DFT results

compound	symmetry	system	functional	calculated band gap [eV]
AlCu₂Ta(110) slab	P4mm, tetragonal	8.0-Å-thick slab	HISS	0.00
AsCaMgSbSr(100) slab	Cmc2₁, orthorhombic	9.0-Å-thick slab	TPSS	0.81
AuBa₂ClO₂	R3̄m, rhombohedral	-	HSE06	3.60
Ti6InGaO2	Amm2	-	SG4	0.00